DFT results

At the rev-vdW-DF2 level, ZrCuSi2 (100) (P4/nmm) (7.4 Å film) shows a work function of 4.54 eV.
At the SevenNet-l3i5 (machine-learned potential) level, Pt2Ni5 (I4/mmm) shows a formation energy of 0.02 eV/atom.